First-principles data

Crystal  Symmetry  Case  Method  Result
NiAu5Ga2Bi2  P3m1  -  DFT (PBEsol)  calculated density 12.98 g/cm^3; average distance from each atom to its closest neighbor 2.676 Å; a-axis lattice constant 4.404 Å; mean distance between the nickel site and the 7 closest atoms 2.684 Å
Mo2Ag2CuAl3  P4mm  -  PET-OMat-S (machine-learned potential)  Hill-averaged shear modulus GH 47.97 GPa; E_Hill 128.5 GPa; elastic stiffness coefficient c11 174.7 GPa; elastic stiffness coefficient c12 143.7 GPa; elastic stiffness coefficient c13 96.81 GPa; elastic stiffness coefficient c33 179.3 GPa
Al6P2AsSb3  P3m1  -  DFT (PBEsol)  minimum optical phonon frequency ω_min at the Γ point (imaginary modes negative) 34.08 cm⁻¹
MgZrRuRh  P-42m  -  r2SCAN meta-GGA  cell volume per atom 16.1 Å^3/atom
cubic LaAlO3  Pm-3m  -2% biaxial strain in the (001) plane  DFT (PBEsol)  E_strain 11.50 meV/atom; average in-plane normal stress (+ tensile, − compressive) -8.947 GPa
Ta3NbFe4Co4Ga4  P-43m  -1.5% biaxial strain in the (111) plane  PET-OMat-S (machine-learned potential)  cell volume per atom 12.8 Å^3/atom
HfSe3  P21/m  -1% biaxial strain in the (001) plane  rev-vdW-DF2  density of states within about 0.2 eV of the Fermi energy 0.166 states/eV per atom; E_strain 2.093 meV/atom; average in-plane normal stress (+ tensile, − compressive) -1.198 GPa
Ga2Al2PSb3  C2  -  r2SCAN meta-GGA  calculated density 4.582 g/cm^3; average distance from each atom to its closest neighbor 2.495 Å; a-axis lattice constant 13.35 Å; lattice constant b 5.984 Å; cell length c 5.983 Å; interaxial angle β in the conventional cell 116.6 degrees